transition-state theory on r2SCAN+rVV10 predicts that the reaction O-H* + HfCp(OMe)3 → O-Hf(OMe)3* + CpH (HfCp(OMe)3 = (cyclopentadienyl)trimethoxohafnium) at a full inhibitor layer of (dimethylamino)trimethylsilane (bound by SiMe3(NMe2) + H* → SiC3H9* + C2H7N; 2.5 per nm²), less one molecule per cell, on a-HfO2 with a surface OH coverage of 6.7 per nm² (1.19 nm² supercell, gas pressure 10 Pa) (remark: not checked against measurements; one patch of a glass that a learned potential made; with estimated vibrations) has a log₁₀ of the net reaction rate per surface site (s⁻¹) at 150 °C, side reactions ignored of 1.0, a log₁₀ of the net reaction rate per surface site (s⁻¹) at 250 °C, side reactions ignored of -0.4 and a log₁₀ of the net reaction rate per surface site (s⁻¹) at 350 °C, side reactions ignored of -1.5.